DFT results

According to LAK, InLa₃O [P4/mmm, no. 123] (remark: doubtful: it relaxed to a cell whose proportions differ from the given one's by over 8%) has an average volume per atom of 28.2 Å^3/atom.
At the HSE06 level, AsBa₄I₅ [C2/m, no. 12] shows a lowest ω_opt(Γ) (< 0 if imaginary) of 19.17 cm-1.
According to PET-OMAD-S (machine-learned potential), AlCu₃Zn₂ [Cmmm, no. 65] (constrained to the Au₃Zn₂Al lattice) has a lowest ω_opt(Γ) (< 0 if imaginary) of -33.06 cm-1.
According to HSE06, CsH2N [Cm] (+2% biaxial strain in the (100) plane) has a calculated E_g of 3.09 eV.
According to SG4, CdOSZn [Cc, no. 9] has an electron effective mass m* of 0.09 m_0.
According to vdW-DF2, CuLiS [P6₃/mmc, no. 194] (remark: without LO-TO splitting) has an ω_max(Γ) of 318 cm-1.
At the r2SCAN level, AlCoF6 [R-3] shows a largest single-site spin moment (m_max) of 3.229 μB.
According to r2SCAN, Ca2Bi3 [Immm] has a θ_D^el of 151.1 K.
At the r2SCAN level, AsBa₄BrClRh [P2/m, no. 10] shows a formation energy from the elements of -1.60 eV/atom.
According to RS-DDH, ordered K₀.₅Na₀.₅O₃At [R3, no. 146] has a calculated smallest valence-to-conduction band gap at the same k-point of 2.944 eV.
According to Stillinger-Weber (force field), CdZn3S4 [P-4m2] has an average volume per atom of 21.0 Å^3/atom.
At the PET-OMat-S (machine-learned potential) level, LaTi5Al4 [P4/mmm] shows a lowest ω_opt(Γ) (< 0 if imaginary) of 70.30 cm-1.
At the PBEsol level, AlPd₂Rh [P4/mmm, no. 123] shows an elastic constant C13 of 173.8 GPa, an elastic constant C33 of 272.6 GPa, an elastic constant C44 of 106.9 GPa, a ν_H of 0.342, a longitudinal acoustic velocity (polycrystalline average) of 5.491 km/s and an isotropic aggregate V_S of 2.693 km/s.
According to r²SCAN-L, Ru₂SiV [Fm3̄m, no. 225] (at p = 2.5 GPa) (remark: not the ground state) has an average volume per atom of 12.9 Å^3/atom.
According to MACE-MPA-0 (machine-learned potential), MnPd₂Pt [P4/mmm, no. 123] has a lowest ω_opt(Γ) (< 0 if imaginary) of 111.3 cm-1.
According to HSEsol, CaCuSiY [F4̄3m, no. 216] has an elastic constant C44 of 48.58 GPa, a ν_H of 0.237, a longitudinal acoustic velocity (polycrystalline average) of 5.321 km/s, an isotropic aggregate V_S of 3.125 km/s and a θ_D^el of 373.2 K.